Calculated properties

Compound	Space group	Functional	Theoretical smallest direct band-gap energy Eg,dir [eV]
SrHfTeO6	P312	HSE06 hybrid DFT	4.75
Mn2SiO6	P42/mnm	HSE06 hybrid DFT	2.13